DFT results

ZrO2 (space group No. 137) (-3.6% biaxial strain in the (001) plane) was studied in DFT-LDA, where its lowest ω_opt(Γ) (< 0 if imaginary) equals 162.6 cm⁻¹.
2H-ZnSe was studied in DFT-LDA, where its lowest ω_opt(Γ) (< 0 if imaginary) equals 52.74 cm⁻¹.
NiRu3Si8 (space group Pm-3m) was studied in MACE-MPA-0 (machine-learned potential), where its lowest ω_opt(Γ) (< 0 if imaginary) equals 55.33 cm⁻¹.
Within GGA-PBE, Li2TlAl (space group No. 225) is found to have a lowest ω_opt(Γ) (< 0 if imaginary) of 124.4 cm⁻¹.